Sc4Ge2As9 [P-3m1, No. 164] by r2SCAN+rVV10 → cell volume per atom 20.6 Å3/atom
NiCu4P2 [Cmcm, No. 63] by r2SCAN+rVV10 → cell volume per atom 12.7 Å3/atom
CaHgTe2 [P-42_1m, No. 113] by r2SCAN+rVV10 → cell volume per atom 31.2 Å3/atom
Ba2CaRuSb3 [Pmmm, No. 47] by DFT-r2SCAN → cell volume per atom 30.5 Å3/atom
Rb2CuVO4 [P2_1/m, No. 11] by DFT-r2SCAN → cell volume per atom 18.6 Å3/atom
Zn3GaN3 [Pmn21] by DFT-r2SCAN → cell volume per atom 11.5 Å3/atom
NiAs2S4 [Pbam, No. 55] by r2SCAN+rVV10 → cell volume per atom 21.8 Å3/atom
NiIn2O5 [Cmcm, No. 63] by r2SCAN+U → cell volume per atom 11.4 Å3/atom